First-principles data

Calculations on Hg₂Al₃ (P3̄m1, trigonal) with DFT-HSE06 yield a theoretical E_g of 0.00 eV.
Calculations on Zn₂Cd₂S₂SeTe (Fmm2, orthorhombic) with DFT-r2SCAN yield a theoretical E_g of 1.22 eV.